r2SCAN ΔSCF on r2SCAN+rVV10 geometries run on adsorbate-free Ta (110) facet, surface Ta atom (bonded to 10 Ta, and to Ti of the adsorbate; 0.3 Å below the adsorbate-free surface's top heavy atom) beside the adsorbed product of the step TiCl3* → TiCl2* + Cl* (earlier: TiCl4 dissociates at its bond to Cl), coverage 0.81 per nm² (remark: its lab check passed, but had no case like this; may be in another magnetic state; the product may have lower forms) finished: Ta 4f7/2 binding energy (referenced to the Fermi level, calibrated to one measured line) = 21.33 eV, ΔEB(Ta 4f7/2) relative to the substrate line = -0.24 eV, Ta 4f7/2 CLS in the initial-state approximation, relative to the substrate peak = -0.25 eV, Ta 4f7/2 XPS shift due to final-state effects, measured from the substrate's own peak = 0.01 eV